Computed values

1. Ir atom occupying an W site in amorphous W39Si23N38, avg. over sites: PBEsol on r²SCAN geometries (remark: not checked against measurements; a learned potential made the glass; only 2 sites gave a value; sites were chosen for an easy hop of the host's atom) vacancy binding energy, E_b, with a neighbouring W vacancy (positive if attractive) -0.13 eV, vacancy-mechanism activation energy referenced to W self-diffusion, ΔE_m − E_b with E_b positive for attraction 0.10 eV
2. Ge on W's site in amorphous W39Si23N38, mean over sites: PBEsol on r²SCAN geometries (remark: not checked against measurements; a learned potential made the glass; some hops don't start from their lowest state; some hops differ from the host atom's; sites were chosen for an easy hop of the host's atom) vacancy binding energy, E_b, with a neighbouring W vacancy (positive if attractive) 0.14 eV
3. Be atom occupying an W site in amorphous Ta40W35Si25, avg. over sites: PBEsol on r²SCAN geometries (remark: not checked against measurements; a learned potential made the glass; only 1 site gave a value; sites were chosen for an easy hop of the host's atom) vacancy binding energy, E_b, with a neighbouring W vacancy (positive if attractive) 0.43 eV, migration energy for exchange with a neighbouring W vacancy 2.16 eV, vacancy-mechanism activation energy referenced to W self-diffusion, ΔE_m − E_b with E_b positive for attraction -1.00 eV
4. Al atom occupying an W site in amorphous W39Si23N38, avg. over sites: r²SCAN (remark: not checked against measurements; a learned potential made the glass; some hops don't start from their lowest state; sites were chosen for an easy hop of the host's atom) vacancy binding energy, E_b, with a neighbouring W vacancy (positive if attractive) 0.16 eV, vacancy-mechanism activation energy referenced to W self-diffusion, ΔE_m − E_b with E_b positive for attraction -1.20 eV
5. Sb on W's site in amorphous W64B20N16, mean over sites: RPBE on r²SCAN geometries (remark: not checked against measurements; a learned potential made the glass; some hops don't start from their lowest state; some hops differ from the host atom's; only 2 sites gave a value; sites were chosen for an easy hop of the host's atom) vacancy binding energy, E_b, with a neighbouring W vacancy (positive if attractive) 0.97 eV
6. Ge on W's site in amorphous Ru46W28N26, mean over sites: r²SCAN (remark: not checked against measurements; a learned potential made the glass; only 1 site gave a value; sites were chosen for an easy hop of the host's atom) vacancy binding energy, E_b, with a neighbouring W vacancy (positive if attractive) -0.66 eV, vacancy-mechanism activation energy referenced to W self-diffusion, ΔE_m − E_b with E_b positive for attraction -0.06 eV
7. In on W's site in amorphous W64B20N16, mean over sites: RPBE on r²SCAN geometries (remark: not checked against measurements; a learned potential made the glass; only 1 site gave a value; sites were chosen for an easy hop of the host's atom) vacancy binding energy, E_b, with a neighbouring W vacancy (positive if attractive) 0.94 eV, migration energy for exchange with a neighbouring W vacancy 0.19 eV, vacancy-mechanism activation energy referenced to W self-diffusion, ΔE_m − E_b with E_b positive for attraction -1.53 eV